At the PET-OMat-S (machine-learned potential) level, Cu2In2TeS3 (space group C2) shows a heat of formation of -0.42 eV atom⁻¹.